Computed values

With harmonic transition-state theory on optB88-vdW//rev-vdW-DF2, we obtain for the reaction Rh(EtCp)(cod)* → Rh(cyclo[CH2CH2CHCHCH2CHCHCH])(EtCp)* + H* on Rh(211) precovered with 1.1 (EtCp) per nm² (1.78 nm² cell, cod: 1,5-cyclooctadiene) (remark: the same calculation in rev-vdW-DF2 missed its lab check on clean surfaces' barriers; may be too fast, as any rise to the separated fragments isn't counted) a log10(reaction probability per collision from the gas) at 300 °C, site blocking by the layer ignored of 0.0.
Calculations on the reaction MoO2I2* → MoO2I* + I* on Mo(111) with harmonic transition-state theory on rev-vdW-DF2 (remark: this method missed its lab check on barriers; it probably has a faster way to split) yield a log10 of the probability of reaction per surface impingement from the gas at 300 °C of 0.0.
Calculations on the elementary step CH₃OH* ⟶ CH₃O* + H* on a Ru(10-15) surface precovered with trimethylenemethane, C(CH2)3, at 2.2 nm⁻² (1.35 nm² cell, tmm: trimethylenemethane) with harmonic transition-state theory on r²SCAN+rVV10//rev-vdW-DF2 (remark: the same calculation in rev-vdW-DF2 missed its lab check on clean surfaces' barriers; the layer has a lower arrangement that the search missed; counts from the reactant's rearranged layer; the top may be too high, as its layer is in a higher form than the reactant's; the search may have missed a lower arrangement of the layer; any barrier to entering the layer is left out) yield a log10(reaction probability per collision from the gas) at 300 °C, site blocking by the layer ignored of 0.0.
Calculations on Si₂H₆* splitting into 2 SiH₃* on Si-terminated TaSi₂(10-12) precovered with 9.2 Cl per nm² (1.53 nm² cell) with harmonic transition-state theory on optB88-vdW//rev-vdW-DF2 (remark: the same calculation in rev-vdW-DF2 missed its lab check on clean surfaces' barriers; the layer has a lower arrangement that the search missed; the surface itself rearranges; counts from the reactant's rearranged layer; the top may be too high, as its layer is in a higher form than the reactant's; may include a further rebuilding of the surface; the layer is metastable; only an estimate, as no saddle converged) yield a log10(reaction probability per collision from the gas) at 300 °C, site blocking by the layer ignored of -28.4.
With harmonic transition-state theory on optB88-vdW//rev-vdW-DF2, we obtain for the dissociation of adsorbed HCHO into adsorbed CH₂ and O on Cl-precovered Ir(111) (7.8 Cl atoms per nm²) (1.03 nm² cell) (remark: the same calculation in rev-vdW-DF2 missed its lab check on clean surfaces' barriers; the barrier may be too high, as the path starts above the reactants' lowest state; the search may have missed a lower arrangement of the layer; a lower path, on which other bonds change too, may exist) a log10(reaction probability per collision from the gas) at 300 °C, site blocking by the layer ignored of -20.6.
Calculations on cleavage of SiCl₄* into SiCl₃* + Cl* on a tetragonal MoSi₂(112) slab terminated by Si and pre-covered by 2.4 (CH₃)₃CN per nm² (1.65 nm² cell) with harmonic transition-state theory on RPBE//rev-vdW-DF2 (remark: the barrier may be too high, as the path starts above the reactants' lowest state; the surface itself rearranges; the layer rearranges into a higher form than its reference, and a lower one may exist; the barrier may be too low, as DFT didn't follow the whole path; may be too fast, as any rise to the separated fragments isn't counted) yield a log10(reaction probability per collision from the gas) at 300 °C, site blocking by the layer ignored of -21.8.
With harmonic transition-state theory on optB88-vdW//rev-vdW-DF2, we obtain for the surface reaction Si₂H₆(ads) → 2 SiH₃(ads) on Si-terminated C54-TiSi₂(111) with 10.3 CH₃ per nm² coadsorbed (1.36 nm² cell) (remark: the same calculation in rev-vdW-DF2 missed its lab check on clean surfaces' barriers; the layer has a lower arrangement that the search missed; the barrier may be too high, as the path starts above the reactants' lowest state; the surface itself rearranges; the program warned about an electronic state; counts from the reactant's rearranged layer; the top may be too high, as its layer is in a higher form than the reactant's; may include a further rebuilding of the surface; the barrier may be too low, as DFT didn't follow the whole path) a log10(reaction probability per collision from the gas) at 300 °C, site blocking by the layer ignored of -26.2.
Calculations on the reaction Ni(CH2CHCH2)(Cp)* → Ni(cyclo[CCHCHCHCH])(CH2CHCH2)* + H* on Ni-terminated δ-Ni2Si(100) (axes b < a < c) precovered with 2.9 N(CH3)2 per nm² (1.05 nm² cell) with harmonic transition-state theory on optB88-vdW//rev-vdW-DF2 (remark: the same calculation in rev-vdW-DF2 missed its lab check on clean surfaces' barriers; the layer rearranges into a higher form than its reference, and a lower one may exist; may be too fast, as any rise to the separated fragments isn't counted) yield a log10(reaction probability per collision from the gas) at 300 °C, site blocking by the layer ignored of -1.6.
With harmonic transition-state theory on rev-vdW-DF2, we obtain for Al(CH₃)₂Cl* → Al(CH₃)₂* + Cl* on RuAl(100), Al-terminated, 6.5 CH₃ nm⁻² precoverage (1.07 nm² cell) (remark: this method missed its lab check on clean surfaces' barriers; the saddle has no imaginary mode on a rigid slab; the layer rearranges into a higher form than its reference, and a lower one may exist; may be too fast, as any rise to the separated fragments isn't counted) a log10(reaction probability per collision from the gas) at 300 °C, site blocking by the layer ignored of -13.3.